{"formula": "Sb2Se3", "sg": "Pnma", "case": "sheet, 2 layers", "xc": "LDA", "CBM depth below vacuum [eV]": 4.57, "measured": "Sb2Se3 (Pnma): electron affinity 4.15 eV"}